First-principles data

titanium nitride (TiN) (Fm-3m, cubic), ordered alloy with niobium at a site fraction x = 1/8 on the titanium sublattice, neutral Ti7NbN8 cell of symmetry Fm-3m, in tension along [100], other stresses relaxed by RPBE (remark: not checked against measurements; earlier instabilities weren't tested; the pure host has one before its peak) → tensile σ_ideal (first true-stress peak) 28.3 GPa, engineering strain at the peak of the tensile stress–strain curve 12.5 %
Ag segregated to a substitutional site at the Σ5 (310)[001] STGB in fcc Cu, 0 K tensile test normal to the grain boundary with no lateral cell relaxation, one Ag atom for every 0.20 nm² of boundary, 40-site bicrystal model measuring 3.6 Å in its narrowest direction with a boundary every 12 Å by RPBE (remark: not checked against measurements; usually a few % past an instability) → ideal tensile strength (maximum normal stress) 12.6 GPa
molybdenum phosphide (MoP) (P-6m2, hexagonal), WC-type crystal, [0001] tensile test, cell otherwise free to relax by RPBE (remark: the same calculation in r2SCAN missed its lab check; in r2SCAN an instability sets in before the peak) → tensile σ_ideal (first true-stress peak) 46.9 GPa
hafnium carbide (HfC) (Fm-3m, cubic), under uniaxial tension along [100], all other stress components relaxed by r2SCAN meta-GGA (remark: this method missed its lab check; in r2SCAN an instability sets in before the peak) → tensile σ_ideal (first true-stress peak) 34.2 GPa, ratio of theoretical strength to Young's modulus (σ_th/E) 0.069
zirconium dioxide (ZrO2) (P2_1/c, monoclinic), baddeleyite lattice, a < b < c, β = 99°, stretched along [100], other σ_ij = 0 by RPBE (remark: the same calculation in r2SCAN missed its lab check; the functionals may not fail in the same way; the crystal gives way abruptly) → tensile σ_ideal (first true-stress peak) 12.0 GPa
perfect body-centred cubic Mo, pulled normal to (332) at 0 K with the lateral lattice held and no shear, in its smallest cell, which allows no slip by RPBE (remark: not checked against measurements) → ideal tensile strength (maximum normal stress) 40.8 GPa
indium nitride (InN) (P6_3mc, hexagonal), wurtzite, uniaxial tension along [10-10], all other stress components relaxed by r2SCAN meta-GGA (remark: this method missed its lab check) → tensile σ_ideal (first true-stress peak) 23.6 GPa, ratio of theoretical strength to Young's modulus (σ_th/E) 0.149
germanium telluride (GeTe) (R3m, rhombohedral), polar rhombohedral structure, uniaxial tension along [10-11], other stresses relaxed by HSE06 on r2SCAN geometries (remark: the same calculation in r2SCAN missed its lab check; a rough estimate, from a coarse k-mesh; the functionals may not fail in the same way) → ideal tensile strength estimated at the r2SCAN peak strain 1.92 GPa
rhodium aluminide (RhAl) (Pm-3m, cubic), under uniaxial tension along [100], all other stress components relaxed by r2SCAN meta-GGA (remark: this method missed its lab check; in r2SCAN an instability sets in before the peak) → tensile σ_ideal (first true-stress peak) 44.8 GPa, ratio of theoretical strength to Young's modulus (σ_th/E) 0.154
NbN (Fm-3m), under a constant hydrostatic pressure of 8 GPa, in tension along [111], other stresses relaxed, stress and strain counted from the hydrostatic state by r2SCAN meta-GGA (remark: not checked against measurements; in r2SCAN the structure is unstable, or nearly so, even before it's strained; another distortion may set in much earlier; earlier instabilities weren't tested) → tensile σ_ideal (first true-stress peak) 111.5 GPa, engineering strain at the peak of the tensile stress–strain curve 55 %
ScN (Fm-3m), in tension along [110], other stresses relaxed by HSE06 on r2SCAN geometries (remark: the same calculation in r2SCAN missed its lab check; in r2SCAN an instability sets in before the peak) → ideal tensile strength estimated at the r2SCAN peak strain 47.4 GPa
gallium antimonide (GaSb) (F-43m, cubic), under uniaxial tension along [211], all other stress components relaxed by HSE06 on r2SCAN geometries (remark: the same calculation in r2SCAN missed its lab check) → ideal tensile strength estimated at the r2SCAN peak strain 10.2 GPa
Cd substituting for Ti at the (11-21)[1-100] symmetric tilt grain boundary in hcp Ti, 0 K tensile test normal to the grain boundary with no lateral cell relaxation, one Cd atom for every 0.25 nm² of boundary, 36-site bicrystal model measuring 5.1 Å in its narrowest direction with a boundary every 13 Å by r2SCAN meta-GGA (remark: not checked against measurements; a lower structure of the boundary may exist; the cell's two boundaries interact; the boundary hardly binds this guest, so it's unlikely to reach this coverage; a lower magnetic state may have been missed; usually a few % past an instability) → ideal tensile strength (maximum normal stress) 14.6 GPa
cobalt monosilicide (CoSi) (P2_13, cubic), B20 structure, tension along [110], transverse stresses relaxed by r2SCAN meta-GGA (remark: this method missed its lab check) → tensile σ_ideal (first true-stress peak) 26.5 GPa, ratio of theoretical strength to Young's modulus (σ_th/E) 0.078
quicklime (CaO) (Fm-3m, cubic), under uniaxial tension along [111], all other stress components relaxed by HSE06 on r2SCAN geometries (remark: the same calculation in r2SCAN missed its lab check; in r2SCAN an instability sets in before the peak) → ideal tensile strength estimated at the r2SCAN peak strain 55.7 GPa
germanium (Ge) (Fd-3m, cubic), ordered alloy with aluminum at a site fraction x = 1/16 on the germanium sublattice, cell formula Ge15Al, SG F-43m, charge 0, tensile axis [111], other σ_ij = 0 by HSE06 on r2SCAN geometries (remark: not checked against measurements; a rough estimate, from a coarse k-mesh; earlier instabilities weren't tested) → ideal tensile strength estimated at the r2SCAN peak strain 15.3 GPa
cadmium selenide (CdSe) (F-43m, cubic), under uniaxial tension along [111], all other stress components relaxed by HSE06 on r2SCAN geometries (remark: the same calculation in r2SCAN missed its lab check) → ideal tensile strength estimated at the r2SCAN peak strain 8.08 GPa
silica (SiO2) (P4_12_12, tetragonal), α-cristobalite structure, tension along [001] under uniaxial stress by RPBE (remark: the same calculation in r2SCAN missed its lab check; in r2SCAN an instability sets in before the peak) → tensile σ_ideal (first true-stress peak) 50.7 GPa
BeSe (F-43m), in tension along [110], other stresses relaxed by DFT (PBEsol) (remark: the same calculation in r2SCAN missed its lab check) → tensile σ_ideal (first true-stress peak) 15.8 GPa
platinum dialuminide (PtAl2) (Fm-3m, cubic), fluorite structure, [100] tension superimposed on a constant hydrostatic tension of 2 GPa, other stress components relaxed, stress and strain relative to the hydrostatic state by r2SCAN meta-GGA (remark: not checked against measurements; in r2SCAN an instability sets in before the peak) → tensile σ_ideal (first true-stress peak) 36.7 GPa, engineering strain at the peak of the tensile stress–strain curve 52.5 %
hafnium (Hf) (P6_3/mmc, hexagonal), under uniaxial tension along [10-10], all other stress components relaxed by r2SCAN meta-GGA (remark: this method missed its lab check; in r2SCAN an instability sets in before the peak) → tensile σ_ideal (first true-stress peak) 13.9 GPa, ratio of theoretical strength to Young's modulus (σ_th/E) 0.086
(0001) twin boundary in WC-type TaN, tensile test perpendicular to the GB plane at 0 K with fixed in-plane lattice parameters, 16-site bicrystal 2.9 Å wide at its narrowest, GBs 11 Å apart, E_cut = 520 eV by RPBE (remark: not checked against measurements; usually a few % past an instability) → ideal tensile strength (maximum normal stress) 74.3 GPa
zinc sulphide (ZnS) (F-43m, cubic), under uniaxial tension along [100], all other stress components relaxed by DFT (PBEsol) (remark: the same calculation in r2SCAN missed its lab check; in r2SCAN an instability sets in before the peak) → tensile σ_ideal (first true-stress peak) 30.2 GPa
niobium trialuminide (NbAl3) (I4/mmm, tetragonal), D0₂₂, [100] uniaxial-stress tension (transverse and shear stresses zero) by DFT (PBEsol) (remark: the same calculation in r2SCAN missed its lab check; in r2SCAN an instability sets in before the peak) → tensile σ_ideal (first true-stress peak) 21.8 GPa